ligand redistribution Pt(CH$_{2}$CHCH$_{2}$)$_{2}$(g) + Si$_{2}$H$_{6}$(g) → PtH(CH$_{2}$CHCH$_{2}$)(g) + CH$_{2}$CHCH$_{2}$SiH$_{2}$SiH$_{3}$(g); ωB97M-V//ωB97X-D3(BJ) (remark: not checked against measurements); 298 K reaction enthalpy 105.6 kJ/mol; reaction Gibbs free energy (T = 100 °C, p = 1 bar) 85.9 kJ/mol; reaction Gibbs free energy (T = 200 °C, p = 1 bar) 81.2 kJ/mol; reaction Gibbs free energy (T = 300 °C, p = 1 bar) 76.5 kJ/mol; reaction Gibbs free energy (T = 400 °C, p = 1 bar) 72.0 kJ/mol